First-principles data

At the one-shot HSE06 on r²SCAN+rVV10 orbitals and geometries level, a free-standing rutile (P42/mnm) TiO2(110) slab with 6 cation layers (unpassivated slab, 2×1 in-plane supercell, 1 Ca in place of Ti and 1 missing O per 38 Å², dopants in the second cation plane) (remark: the same calculation in r2SCAN+rVV10 missed its lab check; includes a move of the O vacancy to the surface) shows a segregation energy of Ca from the film's middle, negative if favorable of -0.130 eV per Ca.